Computed values

formula  theory  remark  n-type SBH [eV]  p-type SBH [eV]
cubic TiW (100) [bcc (100)]/cubic CaS (100) Schottky contact  r2SCAN+rVV10 with HSE06 band edges  this method failed a lab check: a barrier's change between two metals on one substrate  0.290  3.11
NbSe2 contact to ML PtTe2  r2SCAN+rVV10 with HSE06 band edges  this method failed a lab check: a barrier's change between two contacts, against spectra  0.972  -0.321